First-principles data

According to r2SCAN+rVV10, the reaction MoO2(acac)2 → MoO(acac)2* + O* (MoO2(acac)2 = bis(acetylacetonato)dioxomolybdenum) at a full inhibitor layer of butanethiol (bound by BuSH → C4H9S* + ½ H2; 5.9 per nm²), less one molecule per cell, on Mo(110) (clean surface) (1.54 nm² cell) (remark: the inhibitors move aside, over an unknown barrier) has a reacting Mo-O distance at the transition state (shorter of two) of 2.05 Å and a reacting Mo-O distance at the transition state (longer of two) of 2.88 Å. At the scalar-relativistic r2SCAN level, a two-atom system of uncharged Mo and Sb in free space (lowest electronic state found, classical scattering by the repulsive part of the potential, Sb striking Mo at rest, by laboratory energy) (remark: not checked against measurements) shows a nuclear stopping cross section (at 227 eV) of 614 eV Å², a nuclear stopping cross section (at 681 eV) of 1150 eV Å², a nuclear stopping cross section (at 2269 eV) of 2110 eV Å² and a nuclear stopping cross section (at 6807 eV) of 3450 eV Å². According to PBEsol on HSE06 geometries, Cu on Si's site in diamond cubic Si (space group Fd-3m) (charge +1, spin 1, about C3v symmetry, nucleus: Si with 4 Si at 2.35 to 2.38 Å, 5.87 Å from the atom with the most spin, mean of 3 alike) (remark: the ground state is unsure) has a net spin on the atom (in its Voronoi cell) of 0.021 electrons. According to HSE06 + transition-state theory with r2SCAN prefactors, interstitial H in amorphous In-Ga-Zn-O with an In:Ga:Zn atomic ratio of 1:4:1 (174-atom sample no. 3) (remark: a learned potential made the glass; the activation energy is too high, to judge by measurements) has a log10 of the defect's diffusivity in cm²/s (charge +1, at 100 °C) of -19.5, a log10 of the defect's diffusivity in cm²/s (charge +1, at 200 °C) of -15.7, a log10 of the defect's diffusivity in cm²/s (charge +1, at 300 °C) of -13.3 and a log10 of the defect's diffusivity in cm²/s (charge +1, at 400 °C) of -11.6. At the DFT-HSE06 level, O vacancy decorated with 2 H atoms near the amorphous HfO2/amorphous In3GaZn2O8 interface (0.0 Å into the amorphous HfO2 from interface 2) (remark: one site in one model) shows a net spin moment (charge state 0) of 0.00 μB. According to ωB97M-V//ωB97X-D3(BJ), the gas-phase fragmentation pathway [CaI]⁻ → [I]⁻ + Ca (remark: not checked against measurements) has a dissociation energy at 0 K of 1.05 eV. At the optB88-vdW//rev-vdW-DF2 level, the step in which adsorbed CHCHCHCCHCHC and adsorbed O react to give adsorbed CCHCHCCHCHC and adsorbed OH on Rh(211) (remark: the same calculation in rev-vdW-DF2 missed its lab check) shows an activation barrier from the separately adsorbed reactants of 1.43 eV. At the r2SCAN+rVV10 level, the ligand transfer F* + Si(CH3)4 → CH3* + SiF(CH3)3, which hands CH3 to a top Si atom (originally bonded to 3 N and 1 F) on β-Si3N4(0001) at a coverage of 6.0 F nm⁻² plus 6.0 NH nm⁻² (1.50 nm² cell) (remark: not checked against measurements) shows an adsorption energy before reaction (negative if bound) of -0.37 eV, a reaction energy (from the separated reactants to the separated products) of 0.09 eV, a reaction energy (from the separated reactants to the adsorbed products, before desorption) of -0.50 eV and a desorption energy of the gaseous product of 0.59 eV. At the ωB97M-V/SMD//B3LYP-D4 level, the ethylenediamine-assisted reaction Si(OSiH3)2(OH)-OSiH3 + H2O (aq, Si-O cleavage, SiO2 cluster model) (3 further explicit waters, etchant at 1 mol/L, associative path) (remark: this method missed its lab check; the change with temperature is unreliable) shows a Gibbs energy barrier at 80 °C (largest rise from the reactants or any minimum reached first) of 60.4 kJ/mol and a log10 of the Eyring rate per bond in s⁻¹ (80 °C, 1 mol/L of etchant) of 3.9. At the RPBE + Boltzmann transport level, fcc Ag shows a phonon-limited resistivity at 295 K of 2.15 μΩ cm, a phonon-limited resistivity at 373 K of 2.74 μΩ cm and a phonon-limited resistivity at 673 K of 4.97 μΩ cm. At the r2SCAN + Boltzmann transport with a constant relaxation time level, AlB2-type TaB2 (r2SCAN structure) (remark: this method missed its lab check on Hall coefficients for a constant mean free path) shows an ordinary weak-field Hall coefficient at 295 K (negative if electron-like) (field along a) of -1.17 ×10⁻¹⁰ m³/C, an ordinary weak-field Hall coefficient at 295 K (negative if electron-like) (field along c) of -0.942 ×10⁻¹⁰ m³/C and an ordinary weak-field Hall coefficient at 295 K (negative if electron-like) (averaged over directions) of -1.10 ×10⁻¹⁰ m³/C. At the r2SCAN+rVV10 level, the reaction C-H* + RuO4 → C-(RuO4·H)* at a full inhibitor layer of pivalic acid (bound by tBuCOOH + OH* → C5H9O2* + H2O; 0.7 per nm²) on methylated a-SiO2 slab modeling SiOCH, bearing 2.8 Si-CH3 groups and 1.4 OH groups per nm² (1.45 nm² cell) (remark: not checked against measurements; one patch of a glass that a learned potential made; the slab may have a lower form) shows a transition-state energy (relative to the separated reactants) of 0.92 eV, an activation barrier (from the adsorbed state) of 1.53 eV, a shift of the transition-state energy by the inhibitor (inhibited less uninhibited surface, each at its best site) of 0.14 eV and a reaction energy (from the separated reactants to the adsorbed products) of -0.83 eV. According to DD-r2SCAN, Na on Ga's site in beta-Ga2O3 (space group C2/m) (in its lowest form at each charge) (remark: not checked against measurements) has a transition level above valence band (0/-1) of 1.71 eV, a pressure coefficient of the transition level's height above the valence band (0/-1) of 6 meV/GPa and a pressure coefficient of the transition level's depth below the conduction band (0/-1) of 39 meV/GPa. At the ωB97M-V//PBE0-D3(BJ) level, the gas-phase reaction GeF4 + NH3 → GeF3(NH2) + HF (remark: not checked against measurements) shows a reaction enthalpy at 298 K of 18.4 kJ/mol, a Gibbs energy of reaction at 298 K and 1 bar of 13 kJ/mol, a Gibbs energy of reaction at 500 K and 1 bar of 9 kJ/mol and a Gibbs energy of reaction at 700 K and 1 bar of 5 kJ/mol. According to RPBE//rev-vdW-DF2, the formation of Ir(CH3C(O)CC(CH3)O)(acac)2* + H* from Ir(acac)3* on Ir(111) (acac: acetylacetonate) (remark: this method puts whole depositions too far uphill) has a reaction energy (each species adsorbed separately) of 0.07 eV. According to r2SCAN-D4//ωB97X-D3(BJ), the dissociative attachment process e + IrO2Cl → Cl⁻ + IrO2 in the gas phase (remark: not checked against measurements) has a thermochemical threshold energy at 0 K of 0.21 eV. At the DFT-PBEsol level, Ruddlesden-Popper Sr2TiO4 with 1 Ti replaced by Hf per 4 formula units (stress-free, space group P4/m, the ideal Ruddlesden-Popper cell's axes a ≤ b, single domain at 0 K and fixed strain) (remark: the same calculation in r2SCAN+rVV10 missed its lab check) shows a permittivity between fields of ±1 MV/cm (along b) of 87.3, a polarization induced by 1 MV/cm (along b) of 7.64 μC/cm² and an energy density stored at 1 MV/cm (along b) of 3.30 J/cm³. According to PBEsol ΔSCF on r2SCAN geometries, a Ti atom (bonded to 1 O at 1.99 Å, 1 C at 2.08 Å, 3 Al at 2.97 to 3.18 Å and 2 Hf at 2.99 to 3.16 Å; in the electrode's outer plane) in a stack of Ti3AlC(001)/amorphous HfO2/Ti3AlC(001) (remark: atoms' shifts narrowly missed their lab check; one small model of the interface; the stack's own moments are left out) has a core-level Ti 2p3/2 binding energy (from the Fermi level, calibrated to one measured line) of 454.85 eV, a core-level Ti 2p binding-energy shift (relative to the mean line inside the electrode) of 0.23 eV, an initial-state part of the Ti 2p shift (relative to the mean line inside the electrode) of 0.37 eV and a final-state (screening) part of the Ti 2p shift (relative to the mean line inside the electrode) of -0.14 eV. According to RPBE on rescaled r2SCAN geometries, H migration by the interstitial mechanism in Os (space group P63/mmc) (remark: the same calculation in r2SCAN missed its lab check on activation energies) has a migration barrier for diffusion along [001] (without zero-point energy) of 0.41 eV and a migration barrier for diffusion along [001] (with zero-point energy from r2SCAN) of 0.48 eV. At the r2SCAN+rVV10 level, initially clean InP(110) with 2.0 adsorbed HCl molecules per nm² (1.47 nm² cell) (remark: from a provisional projection) shows a mean ICOHP of the intact back bonds to In before the modification (surface P bonded to 1 H of the added atoms) of -4.80 eV and a mean ICOHP of the intact back bonds to In after the modification (surface P bonded to 1 H of the added atoms) of -4.36 eV. At the RPBE level, cubic Al1 Nb1 Ru2 (space group No. 225) (remark: not checked against measurements; it has a gap in HSE06, so may be no metal) shows a squared Drude plasma energy of 1.53 eV². At the DFT-r2SCAN level, a Zn atom (bonded to 5 O; 2.47 Å from the defect) at interstitial H (charge -1; as a hydroxyl; nearest metals Ga at 2.5 Å, Zn at 2.5 Å, Ga at 2.9 Å, Zn at 2.9 Å and Zn at 3.2 Å) in reduced-density amorphous InGaZnO4 (ρ = 4.75 g cm⁻³) (remark: not checked against measurements; a learned potential made the glass; metals trap two of the electrons, and in HSE06 such forms are almost never as stable as charge +1; includes a lasting rearrangement of the glass; without the cell's charged background, about 0.2 eV higher per unit of positive charge; with the core hole its sign may differ) shows an initial-state Zn 1s binding-energy shift (relative to its element's mean in the defect-free film) of -0.50 eV and an initial-state Zn 1s binding-energy shift (relative to the same atom without the defect) of -0.07 eV. According to transition-state theory with Eckart tunneling on ωB97M-V//ωB97X-D3(BJ), NbBr5 + Al(CH3)3 → Nb(CH3)Br4 + Al(CH3)2Br (gas-phase ligand exchange) (remark: not checked against measurements; one step's saddle wasn't found in DFT; overstated, as the saddle lies below the reactants) has a log10 of the reaction probability per collision (100 °C, high-pressure limit) of 0.0, a log10 of the reaction probability per collision (200 °C, high-pressure limit) of -0.1, a log10 of the reaction probability per collision (300 °C, high-pressure limit) of -0.6 and a log10 of the reaction probability per collision (400 °C, high-pressure limit) of -1.3. According to DFT-HSE06, a nearest-neighbor H_{i}–N_{i} pair in monoclinic HfO2 (charge +1, spin 1/2, about C1 symmetry) (remark: this charge is never the stable one) has a net spin on all the H atoms of 0.04 electrons, a net spin on all the Hf atoms of 0.00 electrons, a net spin on all the N atoms of 0.63 electrons and a net spin on all the O atoms of 0.33 electrons. At the DFT-r2SCAN level, the Si-terminated fluorite NiSi2(111) / 3.2 O atoms per nm² / Si-terminated fluorite NiSi2(111) junction (listed from the bottom up, close-packed rows parallel, the two leads twinned) (remark: an idealized interface) shows a mean Bader charge of the interlayer's O atoms of -1.71 e, a shortest O-Si distance of 1.62 Å and a shortest O-Ni distance of 3.22 Å. At the binary-encounter-Bethe (BEB) theory on Hartree-Fock orbitals with an ωB97M-V threshold level, gaseous NbCl5(CO) (name: carbonylpentachloroniobium) (remark: not checked against measurements; Hartree-Fock's electronic state may differ from DFT's) shows a total electron-impact ionization cross section at 100 eV of 20.0 Å², a total electron-impact ionization cross section at 200 eV of 15.9 Å², a total electron-impact ionization cross section at 500 eV of 9.37 Å² and a total electron-impact ionization cross section at 1000 eV of 5.68 Å². At the PBEsol on rescaled r2SCAN geometries (VASP) level, Zn substituting for Ru at an intrinsic stacking fault (ISF) on (111) in cubic Ru (space group No. 225) (remark: not checked against measurements; the reference site may not be converged) shows a segregation energy (on the site nearest the fault plane, negative if bound) of 0.366 eV and a segregation energy (on the lowest site near the fault, negative if bound) of -0.084 eV. At the rev-vdW-DF2 level, Co(0001) with adsorbed CH3CH2CH2C (remark: this method missed its lab check) shows a formation energy (against CH4(g) and H2(g)) of 2.43 eV. At the r2SCAN+rVV10 level, the reaction H* + H* → H2(g) (recombinative desorption) at the two atoms of one dimer (Ge-H and Ge-H) on H-covered Si0.5Ge0.5(001)-2×1, strained to the lattice of Si (−2.0%) (2.36 nm² cell) (remark: this method missed its lab check on barriers; a higher saddle may lie on the way; one random arrangement of the alloy; other bonds change too; the surface rearranged as it relaxed) shows an activation barrier of 2.24 eV and a reverse barrier (from the adsorbed products) of 0.86 eV. At the ωB97X-D3(BJ) level, gaseous W(SiHCl2)Cl4 shows a dipole moment of 1.67 D. At the PBE0-D3(BJ)//ωB97X-D3(BJ) level, the gas-phase dissociative ionization e⁻ + PhCF3 → C7H5F2⁺ (SMILES F[C](F)c1ccccc1) + F + 2 e⁻ (parent molecule: trifluoromethylbenzene) shows a thermochemical threshold energy at 0 K of 11.80 eV. At the HSE06+rVV10 on r2SCAN+rVV10 geometries level, single In atom on free-standing graphene with a six-atom vacancy (one ring removed) whose 6 edge atoms are each terminated by one F (remark: not checked against measurements; may not be converged; a trap on the path costs more to leave) shows a barrier to pass through the sheet from where it lands of 0.73 eV.